First-principles data

r2SCAN+rVV10 on rescaled rev-vdW-DF2 geometries run on Hf_Co defect 0.7 Å beneath the Si-terminated (111) surface of CoSi2 (remark: the same calculation in rev-vdW-DF2 missed its lab check on pure metals; the thin clean slab is slightly more stable with its upper planes slid) finished: E_sub (Hf from Hf(s), Co to FM Co(s)) = 0.97 eV
r2SCAN+rVV10 run on Hf-doped CaTiO3 perovskite (6 Hf replacing Ti per 8 f.u.), P1, one SQS, σij = 0 (remark: not checked against measurements) finished: ⟨Ca–X⟩ bond length = 2.445 Å, minimum first-shell bond length R_min of Ca = 2.294 Å, effective co-ordination number of calcium = 6.7, maximum Ca displacement from the ideal position = 0.34 Å, ⟨Hf–X⟩ bond length = 2.072 Å, minimum first-shell bond length R_min of Hf = 2.053 Å
r2SCAN on r2SCAN+rVV10 geometries run on α-cristobalite SiO2(101) with 4.9 Q³ silanols/nm², C atom (in C9H17HfN2O3; bonded to 2 H, N and O) of the adsorbed product of the step O-Hf(C5H5)(NMe2)2* + O3 → O-Hf(C5H5)(NMe2)(NMeCH2-OOOH)* (earlier: HfCp(NMe2)3 binds at O-H and loses NMe2 as HNMe2), coverage 0.61 × 10¹⁴ cm⁻² (remark: the product may have lower forms) finished: Q_Bader of C (ground state) = 0.93 e, atoms-in-molecules (AIM) charge on C with the core vacancy present and its charge counted = -0.25 e, screening electrons gained by the adsorbate with the core hole (Bader count, which overstates charge transfer) = 0.10
ωB97X-D3(BJ) run on gaseous PbBr3⁺, singlet, rearranged, cation of: lead tribromide finished: ZPE correction = 0.055 eV
RPBE on rescaled r2SCAN geometries run on cubic copper (Cu) in Fm-3m, freestanding 0.99-nm-diameter nanowire oriented along the [111] direction, 42-atom repeat unit (remark: not checked against measurements) finished: per-atom excess energy E_exc vs. bulk (0 K) = 0.420 eV/atom, effective surface energy γ_eff at 0 K (excess energy per nominal area) = 1.39 J/m2
LAK on r2SCAN geometries run on amorphous mixed oxide of indium, gallium and zinc in the atomic proportions 1:1:4, Zn atom (bonded to 5 O; 3.38 Å from the defect) at interstitial H (charge -1; as H on metal; nearest metals Zn at 1.7 Å, In at 1.8 Å, Zn at 2.6 Å, Ga at 3.2 Å and Zn at 3.2 Å) (remark: such values missed their lab check; a learned potential made the glass; usually not the lowest form at this charge) finished: ⁶⁷Zn quadrupolar coupling constant C_Q = 16.3 MHz
r2SCAN-D4//ωB97X-D3(BJ) run on dissociative electron attachment to gas-phase CuHCl yielding CuH⁻ + Cl (remark: not checked against measurements) finished: 0 K thermochemical limit for the reaction = 2.10 eV
HSE06 ΔSCF on r2SCAN geometries run on amorphous In-Ga-Zn oxide (In:Ga:Zn = 4:2:3), O atom (neighbours In at 2.07 Å (which has 5 O), In at 2.09 Å (4 O), In at 2.20 Å (6 O); 2.55 Å from the defect) at an O vacancy holding one H (charge +1; as H on metal; the missing O was bonded to 3 In; nearest metals In at 2.1 Å, In at 2.2 Å, In at 2.4 Å, In at 3.1 Å and In at 3.2 Å) (remark: not checked against measurements; a learned potential made the glass; without the cell's charged background, about 0.2 eV higher per unit of positive charge) finished: O 1s XPS binding energy shift vs. the mean over O atoms in the defect-free film = -0.10 eV
HSE06 run on rutile GeO2 in P42/mnm, F on O's site next to N on O's site, in its lowest form at each charge (remark: not checked against measurements) finished: ΔE^f (q = 0, hydrostatic, ΔV/V0 = -1.5%) = 84 meV, ΔE^f (q = 0, hydrostatic, ΔV/V0 = +1.5%) = -84 meV, formation enthalpy change of the defect in charge state 0 with -2% equibiaxial strain in the (001) plane = 137 meV, formation enthalpy change of the defect in charge state 0 with +2% equibiaxial strain in the (001) plane = -156 meV, strain-induced shift in formation energy for charge state q = 0, uniaxial stress along [100], ε = -1% = 19 meV, strain-induced shift in formation energy for charge state q = 0, uniaxial stress along [100], ε = +1% = -21 meV
LC-ωPBE-D3(BJ)/SMD//B3LYP-D4 run on reaction H2O + Ge(SiH3)3(SiH2OH) → SiH2(OH)2 + GeH(SiH3)3 in aqueous solution, 1 M undissociated species in pure water, implicit solvent only (remark: checked against only a few measurements) finished: Gibbs free energy of reaction at 25 °C = -78.0 kJ mol⁻¹
r2SCAN+rVV10 run on BuSH adsorbed on bare RuAl(110), associative (non-dissociative) adsorption at 1.00 nm⁻² (remark: at best metastable, as a reacted form is lower in r2SCAN+rVV10) finished: energy cost of deforming the surface to its adsorbed geometry = 0.23 eV, distortion energy of the adsorbate, E_dist,ads = 0.13 eV, interaction energy between the deformed adsorbate and the deformed surface = -2.37 eV, nonlocal dispersion contribution to the adsorption energy = -0.51 eV
harmonic transition-state theory on optB88-vdW//rev-vdW-DF2 run on CH2C(O)CHC(C)O(a) → CH2C(O)CHCC(a) + O(a) on the Ru(10-11) facet (remark: the same calculation in rev-vdW-DF2 missed its lab check on barriers) finished: log10 kf(200 °C) in s⁻¹ = 4.1, log10 kf(300 °C) in s⁻¹ = 5.8, log10 kf(400 °C) in s⁻¹ = 7.0, log₁₀(k_−1/s⁻¹), reverse step, per site with θ = 1 for each reacting adsorbate, T = 300 °C = -1.6
HSE06 run on divacancy formed by removing two adjacent O atoms from the same plane of a free-standing SnO monolayer (remark: not checked against measurements) finished: neutral defect formation energy referenced to O2 gas = 7.60 eV, ΔEf, neutral charge state, Sn-rich conditions = 2.89 eV, ΔEf, neutral charge state, O-rich conditions = 7.60 eV
LAK on r2SCAN geometries run on amorphous In-Ga-Zn oxide (In:Ga:Zn = 1:4:1), O atom (bonded to 1 In and 2 Ga; 3.54 Å from the defect) at interstitial H (charge +1; as a hydroxyl; nearest metals Ga at 2.5 Å, Ga at 2.5 Å, Ga at 2.7 Å, Ga at 2.7 Å and Ga at 2.8 Å) (remark: such values missed their lab check; a learned potential made the glass) finished: C_Q(¹⁷O) = 5.15 MHz
r²SCAN run on sapphire (aluminium oxide), nitrogen–nitrogen defect pair (N_O–N_O), charge 0, C1 symmetry, atom: one of the defect's two N, with 1 N and 4 Al as neighbours finished: ωE (stiffest axis, all other atoms clamped) = 760 cm-1, Einstein wavenumber along the intermediate principal axis (all other atoms fixed) = 648 cm-1, lowest principal Einstein frequency of the atom with the rest of the lattice held fixed = 472 cm-1
PBE0-D3(BJ) run on gas-phase reaction SnH3(NEt2) → SnH2 + HNEt2 (remark: not checked against measurements) finished: enthalpy of activation, ΔH‡, at T = 298 K for one step = 171.2 kJ mol⁻¹, ΔS‡ (298 K, 1 bar), one step = -2 J/(mol K)